formula, symmetry, system, method, remark, result
Dy2CF2, P-3m1, -, WC, -, DOS near EF (about ±0.2 eV) 2.138 states/eV per atom; spin polarization near EF -99.70 %; largest atomic spin magnetic moment 4.829 Bohr magnetons
NbO6RuSr2, #123, -, GGA-PBEsol, doubtful, DOS near EF (about ±0.2 eV) 0.279 states/eV per atom; spin polarization near EF -3.38 %; largest atomic spin magnetic moment 0.414 Bohr magnetons
MgAl2, Fd-3m, -, r²SCAN, -, DOS near EF (about ±0.2 eV) 0.331 states/eV per atom
TbInAs, P-6m2, -, DFT-LDA, -, DOS near EF (about ±0.2 eV) 2.421 states/eV per atom; average vF 1.194 10⁵ m/s; spin polarization near EF -76.78 %; largest atomic spin magnetic moment 6.524 Bohr magnetons
CdTm, #221, -, r²SCAN, "doubtful: the average over energy may be far from the value at the Fermi level itself, and can even change the other way", DOS near EF (about ±0.2 eV) 3.981 states/eV per atom; average vF 1.085 10⁵ m/s; spin polarization near EF -86.66 %
Fe2LaP2, #139, "biaxial ε∥ = -1.6%, (001) plane", GGA-PBE, -, DOS near EF (about ±0.2 eV) 0.790 states/eV per atom; avg. in-plane stress (+ = tension) -3.802 GPa
Co3Cu3Pt2, #115, under uniaxial strain of +0.75% in the [001] direction, GGA-PBEsol, -, DOS near EF (about ±0.2 eV) 1.098 states/eV per atom; spin polarization near EF -64.49 %; largest atomic spin magnetic moment 1.765 Bohr magnetons; strain energy 0.194 meV per atom; axial stress under uniaxial loading (tensile positive) 1.080 GPa
AuBiS2, P3m1, -, GGA-PBEsol, -, DOS near EF (about ±0.2 eV) 0.262 states/eV per atom; average vF 5.251 10⁵ m/s